Calculated properties

rev-vdW-DF2 predicts that an ordered monolayer of the alcohol C12H26O (R-OH → RO* + H*, R = dodecyl, H* on a surface anion) on bare rutile GeO$_{2}$(110) (2.8 molecules per square nanometre, with 1 in the computational cell) (remark: this kind of calculation missed its lab check; sensitive to the slab's thickness; such changes were mostly too negative) has a change in work function on coating (the step in the vacuum level, with no band bending) of -1.60 eV.

optB88-vdW//rev-vdW-DF2 predicts that surface-bound MoO$_{2}$ on the (111) facet of molybdenum (simulation cell of 1.2 nm² in the surface plane) (remark: not checked against measurements) has a mean adsorption energy per adsorbate (negative if bound) (0.8 per nm²) of -7.27 eV, a mean adsorption energy per adsorbate (negative if bound) (2.5 per nm²) of -7.43 eV, a mean adsorption energy per adsorbate (negative if bound) (3.3 per nm²) of -7.24 eV, a mean adsorption energy per adsorbate (negative if bound) (5.0 per nm²) of -7.10 eV, a mean adsorption energy per adsorbate (negative if bound) (5.8 per nm²) of -6.78 eV and a mean adsorption energy per adsorbate (negative if bound) (6.7 per nm²) of -6.54 eV.